First-principles data

## CeAu4Si2 in Cmmm
r2SCAN results
CIELAB lightness: 77
CIE a*: 0.00
b*: 4
C*: 4

## CaLa2Ga2 in P4/mbm
r2SCAN results
avg. Bader vol. (Ca): 18.1 Å3
avg. Bader vol. (La): 28.8 Å3
avg. Bader vol. (Ga): 35.1 Å3

## barium hexaselenodiphosphate(IV) in P21/c
r²SCAN with spin–orbit coupling results
magnitude of the valence-band spin splitting: 0.00 meV
VB spin-splitting coefficient α: 0.00 eV Å
CB spin splitting: 0.00 meV
SOC-induced spin-splitting parameter α (conduction band): 0.00 eV Å

## MgMnSn in P4/nmm
r2SCAN results
density of states at the Fermi energy including spin-orbit interaction: 0.34 per eV per atom

## Zr2Cu2In in P42/mnm
r2SCAN results
compression modulus: 123 GPa

## KMn(CN)3 in P21/c
r2SCAN results
heat of formation: -0.20 eV per atom

## InSn3 in Immm
r2SCAN results
average QTAIM charge of In: 0.14 e
average QTAIM charge of Sn: -0.05 e

## BaTi6O11 in Cmc21
HSE06 results
calculated smallest direct gap: 1.23 eV

## La2Au4Ga3Al in P-4m2
r2SCAN results
Au–Ga nearest-neighbor distance: 2.53 Å
Au–Al nearest-neighbor distance: 2.60 Å
La–Ga nearest-neighbor distance: 3.37 Å

## GdCd3 in P63/mmc
r2SCAN results
remark: metallic, and in good metals electrons carry most of the heat
bulk/shear modulus ratio: 3.49
longitudinal acoustic velocity: 3.12 km s⁻¹
transverse elastic wave velocity vt: 1.42 km s⁻¹
mean sound velocity vm: 1.60 km s⁻¹
Debye characteristic temperature: 166 K
theoretical minimum κL: 0.40 W/m-K

## TlCuSb2S4 in Cmcm, 121Sb Mössbauer spectrum
r2SCAN results
Sb Mössbauer isomer shift with respect to InSb: -7.93 mm/s
antimony nuclear quadrupole coupling e²Qq: 1.70 mm/s
antimony electric field gradient (Vzz): -3.88 ×10²¹ V/m²
electric field gradient asymmetry η at the antimony nucleus: 0.05

## Rb3Am(PO4)2 in P-3m1
r2SCAN results
net magnetic moment μ: 0.00 μB/atom